Calculated properties

chalcopyrite cadmium tin diarsenide | r2SCAN+rVV10 | electric field gradient V_zz at Cd: 1.84 ×10²¹ V/m² | η of the EFG at Cd: 0.00 | electric field gradient V_zz at Sn: 0.05 ×10²¹ V/m² | η of the EFG at Sn: 0.00 | electric field gradient V_zz at As: -14.9 ×10²¹ V/m² | η of the EFG at As: 0.71
Pd2GaAl2 (P-3m1) | r2SCAN | electric field gradient V_zz at Pd: -1.69 ×10²¹ V/m² | η of the EFG at Pd: 0.00 | Pd quadrupolar coupling magnitude: 26.9 MHz | highest zero-field quadrupole resonance frequency of the Pd nuclei: 8.08 MHz | electric field gradient V_zz at Ga: 12.0 ×10²¹ V/m² | η of the EFG at Ga: 0.00